Simulation summary

crystal; space group; system; theory; remark; result
sinoite (disilicon dinitride oxide); -; B-Al pair (BSi–AlSi), spin-3/2 center with charge +1 and roughly C1 symmetry; r2SCAN on HSE06 geometries; -; "total spin population on the Al atoms -0.01 electrons; total spin population on the B atoms -0.03 electrons; total spin population on the N atoms 2.76 electrons; total spin population on the O atoms 0.30 electrons; total spin population on the Si atoms -0.03 electrons"
indium gallium oxide (amorphous, 2 In per 1 Ga); -; O atom (bonded to 2 In and 1 Ga at 1.86 to 2.17 Å), quenched, defect-free, sample ID 3; r2SCAN with semicore states; "such values missed their lab check; a learned potential made the glass"; C_Q(¹⁷O) -4.42 MHz
4H-silicon carbide; P6_3mc, hexagonal; F-Si pair (F_i–Si_C), 4H polytype, charge 0, spin 1/2, on the hexagonal site of C, about Cs symmetry, nucleus: Si with 1 F at 1.90 Å and 4 Si at 2.18 to 2.24 Å, part of the defect and with the most spin; HSE06; "this charge is never the stable one; the isotropic part lacks core polarization"; "smallest-magnitude principal value of the ²⁹Si hyperfine tensor 17.0 MHz; ²⁹Si hyperfine parameter A_2 (principal values ordered by magnitude) 19.4 MHz; silicon-29 hyperfine interaction along the principal axis of strongest coupling -83.7 MHz"
the aqueous cleavage of the Si-N bond of SiF3-N(CH3)2 (a cluster model of SiCN) by H3PO4; -; 3 further explicit waters, etchant at 1 mol/L, associative path; LC-ωPBE-D3(BJ)/SMD//B3LYP-D4; "this method missed its lab check; no saddle was found, so a constrained structure stands in for it"; G_rel of the 4th TS (Si–N bond-breaking step, 25 °C, separated reactants as reference) 4.9 kJ mol⁻¹
zinc telluride; F-43m, cubic; P atom occupying a Zn lattice site (PZn), q = +1, n_def = 1 × 10²⁰ cm⁻³, no scattering by free carriers; PBEsol (partly with r2SCAN force constants) + T-matrix and Boltzmann transport; "the same calculation in r2SCAN missed its lab check on dopants that give free carriers; from a small supercell, whose images affect the defect strongly"; lattice thermal conductivity κ_L at room temperature in the mass-only approximation for defect scattering 20.8 W m-1 K-1
Ruddlesden-Popper Sr5Ti4O13 with 2 Ba for Sr in 2 formula units; -; lowest arrangement found, stress-free, space group Cm, the ideal Ruddlesden-Popper cell's axes a ≤ b; r2SCAN+rVV10; not checked against measurements; "a 3.918 Å; cell length b 3.918 Å; cell parameter along the c axis 36.040 Å; volume per formula unit 276.56 Å^3; mean interoctahedral B–X–B bond angle 177.8 deg"
cubic Sc2O3; Ia-3; N on O's site, charge -1, C1 symmetry, local vibrational mode: the only one; r²SCAN; may lie within the host's longitudinal optical band; "KE(defect N)/KE(mode) 0.59; mode KE fraction on one Sc (2.04 Å from defect N) 0.03; angle between ⟨111⟩ and the displacement of the defect N atom 23 deg"
CO adsorbed on Al/Rh-terminated RhAl(110) precovered with 5.9 Al(CH3) per nm²; -; 1.01 nm² cell; rev-vdW-DF2; "this method missed its lab check on clean surfaces; the layer rearranges into a higher form than its reference, and a lower one may exist"; "E_ads (negative if bound) -1.01 eV; adsorption energy relative to that on the clean surface (positive = destabilized) 0.88 eV"
single layer of WSe2; -; one impact of a neutral 5 eV H atom, at normal incidence, trajectory 0.51 Å from the outermost Se and 1.48 Å from W lying 1.7 Å below the top, 0 K substrate, depths referenced to the uppermost host atom, positive downward, negative above it; r2SCAN molecular dynamics; one trajectory, not a mean; "instantaneous depth of the bombarding particle 0.3 fs into the trajectory -3.11 Å; instantaneous depth of the bombarding particle 2.3 fs into the trajectory -2.48 Å; instantaneous depth of the bombarding particle 4.3 fs into the trajectory -1.85 Å; instantaneous depth of the bombarding particle 6.4 fs into the trajectory -1.22 Å; instantaneous depth of the bombarding particle 7.8 fs into the trajectory -0.90 Å; instantaneous depth of the bombarding particle 9.3 fs into the trajectory -0.90 Å"
a-InGaZnO4; -; "O atom (bonded to 3 In; 3.89 Å from the defect) at an O vacancy (charge +2; the missing O was bonded to 1 In, 1 Ga and 2 Zn; nearest metals Zn at 2.2 Å, Zn at 2.4 Å, Ga at 2.5 Å, In at 2.6 Å and Ga at 3.5 Å)"; HSE06 on r2SCAN geometries; "such values missed their lab check; a learned potential made the glass"; C_Q(¹⁷O) 4.51 MHz
low quartz (silica); -; K-B pair (K_i–B_Si), charge +1, spin 1/2, about C1 symmetry, nucleus: K with 7 O at 2.44 to 2.93 Å, part of the defect, 2.44 Å from the atom with the most spin; DD-PBE0 on HSE06 geometries; the isotropic part lacks core polarization; "Fermi contact hyperfine coupling of ³⁹K -1.71 MHz; b for ³⁹K (A∥ = a + 2b) 0.10 MHz"
gaseous GaMe(iPr); -; name: isopropyl(methyl)gallium; G0W0@ωB97X-D3(BJ)//ωB97X-D3(BJ); not checked against measurements; "binding energy of occupied level 1 counted down from the HOMO, degenerate levels counted once 6.9 eV; binding energy of occupied level 2 counted down from the HOMO, degenerate levels counted once 8.9 eV; binding energy of occupied level 3 counted down from the HOMO, degenerate levels counted once 9.5 eV; binding energy of occupied level 4 counted down from the HOMO, degenerate levels counted once 12.2 eV; binding energy of occupied level 5 counted down from the HOMO, degenerate levels counted once 12.2 eV; binding energy of occupied level 6 counted down from the HOMO, degenerate levels counted once 12.8 eV"
bare TiN(100); -; "surface Ti atom (bonded to 5 N, and to N of the adsorbate; 0.2 Å above the adsorbate-free surface's top heavy atom) beside the adsorbed product of the step NH3 → NH2* + H* (NH3 dissociates at a bond to H), coverage 0.86 per nm²"; PBEsol ΔSCF on r2SCAN+rVV10 geometries; "its lab check passed, but had no case like this; the program warned about the relaxation's electronic state; the product may have lower forms"; E_B(Ti 2p3/2) − E_B(substrate Ti 2p3/2) 0.54 eV
amorphous In-Ga-Zn-O (In:Ga:Zn = 2:1:3); -; "Zn atom (bonded to 5 O; 3.81 Å from the defect) at an O vacancy holding one H (charge +1; as H on metal; the missing O was bonded to 1 In, 1 Ga and 1 Zn; nearest metals Zn at 1.9 Å, In at 2.2 Å, In at 3.0 Å, Zn at 3.1 Å and Zn at 3.1 Å)"; r²SCAN; "such values missed their lab check; a learned potential made the glass; includes a lasting rearrangement of the glass"; "⁶⁷Zn NQCC (C_Q) -11.3 MHz; η (EFG) 0.63"
atomic fluorine adsorbed on suspended monolayer 2H-MoS2 subjected to 4% equibiaxial tension; -; -; HSE06; such sites, shapes and spins missed their lab check; "μ_spin, net, at charge +1 0.0 Bohr magnetons; nearest-neighbour F–S distance in charge state +1 1.58 Å; height of fluorine above the surface atomic plane of the 2D layer (charge state +1) 1.38 Å; atomic charge of F by Bader partitioning, total charge +1 -0.68 e; μ_spin, net, at charge -1 0.0 Bohr magnetons; nearest-neighbour F–S distance in charge state -1 2.46 Å"
palladium silicide; P-62m, hexagonal; vacancy-mediated migration of Sb, replacing palladium, with a palladium-site vacancy as its partner; r²SCAN; -; "Bader charge on Sb at the saddle point 0.47 e; magnetic moment of Sb at the transition state 0 Bohr magnetons; transition-state relaxation volume 12.8 Å^3; shortest Sb–Pd separation in the transition-state geometry 2.64 Å; shortest Sb–Si separation in the transition-state geometry 2.85 Å"
clean Ge(100)-p(2×2) surface with asymmetric dimers; -; "Zr atom (in Cl3Zr; bonded to 3 Cl, and to 3 Ge of the surface) of the adsorbed product of the step ZrCl4 → ZrCl3* + Cl*, at a coverage of 0.78/nm²"; r2SCAN ΔSCF on r2SCAN+rVV10 geometries; "not checked against measurements; the product may have lower forms; less sure, as electrons probably drifted into a level that the hole pulls down; less sure for a transition metal in a compound"; "Zr 3d5/2 binding energy shift relative to Zr bonded to 4 Cl in gas-phase ZrCl4 -3.76 eV; final-state relaxation contribution to the Zr 3d5/2 chemical shift from zirconium bonded to 4 chlorine atoms in the free ZrCl4 molecule -2.80 eV"
Pd2In; Pnma; -; r²SCAN; not checked against measurements; "(ρ₀λ)_a, constant mean free path 22.1 ×10⁻¹⁶ Ω m²; ρ₀λ product along b (constant mean free path approximation) 11.1 ×10⁻¹⁶ Ω m²; resistivity–mean free path product for transport along c, constant-λ approximation 10.1 ×10⁻¹⁶ Ω m²; product of bulk resistivity and electron mean free path, averaged over current directions, with constant mean free path 12.8 ×10⁻¹⁶ Ω m²"
h-BN; P63/mmc; Si on B's site, net spin 0 μB at charge +1 and 1 μB at charge 0; HISS; "one vibration describes it poorly; such values missed their lab check"; "Huang–Rhys factor on the q = +1 potential energy surface, starting from the q = 0 structure 44; effective vibrational energy ħΩ of the charge +1 state along the +1/0 configuration coordinate 43 meV; effective vibrational energy ħΩ of the charge 0 state along the +1/0 configuration coordinate 26 meV; full width at half maximum of the emission band at 0 K for hole capture at charge 0 0.45 eV"
zinc-blende gallium phosphide; F-43m, cubic; vacancy-Te pair (VP–TeP), most stable configuration of each charge state; HSE06; not checked against measurements; "charge-state transition level (+2/0) referenced to the VBM 0.83 eV; shift per unit pressure of the (+2/0) defect level measured from the valence band edge, E_T − E_V -53 meV/GPa; pressure dependence of the (+2/0) level depth below E_C, d(E_C − E_T)/dP 33 meV/GPa"
adatom of F on free-standing puckered monolayer GeSe; -; -; dielectric-dependent range-separated hybrid r2SCAN; such values missed their lab check; "charge-state transition level (+1/-1) referenced to the VBM 1.04 eV; charge-state transition level (+1/-1) under the CBM 1.62 eV; ε(+1/-1) vs. vacuum -4.48 eV"
indium zinc oxide (amorphous, 2 In per 1 Zn); -; "Zn atom (bonded to 5 O; 2.53 Å from the defect) at interstitial H (charge -1; as a hydroxyl; nearest metals In at 2.2 Å, In at 2.5 Å, Zn at 2.5 Å, In at 2.9 Å and Zn at 3.2 Å)"; r²SCAN; "such values missed their lab check; a learned potential made the glass; it may ionize in a larger cell; metals trap two of the electrons, and in HSE06 such forms are almost never as stable as charge +1"; "⁶⁷Zn NQCC (C_Q) -17.0 MHz; η (EFG) 0.71"
beta-Ga2O3; C2/m; In on Ga's site next to a vacancy of Ga, charge -1, spin 1, on the Ga site with 4 O at a mean 1.84 Å and the Ga site with 6 O at a mean 2.00 Å, about Cs symmetry, nucleus: O with 4 Ga at 1.87 to 2.10 Å, 9.73 Å from the atom with the most spin, mean of 2 alike; HSE06; -; local p-channel spin population (PAW-sphere projection) 0.023 electrons
Si-O• defect near the SiO2/Si(001) interface in interface model 3; -; 5.3 Å into the amorphous SiO2 from interface 1, total charge 0, reaction: O-H + H′2 → O-H′ + HH′; HSE06 + transition-state theory with a kT/h prefactor; "one path at one site in one model; the products have a lower arrangement; this method missed its lab check"; "zero-point-corrected log10 of the reverse reaction rate in s⁻¹ at 125 °C -23.4; zero-point-corrected log10 of the reverse reaction rate in s⁻¹ at 400 °C -8.3"